DFT results

Within HSE06-D3(BJ)//r²SCAN+rVV10, the reaction Zr(OCH3)4* + 4 H* (on O) → Zr vacancy holding 4 H + Zr(OCH3)4(g) at a top Zr atom (originally bonded to 6 O) on adsorbate-free m-ZrO2(-111) (A = 1.33 nm² per surface cell) (remark: not checked against measurements; a state may be metastable) is found to have a desorption energy (E_des) of the etch product of 4.68 eV.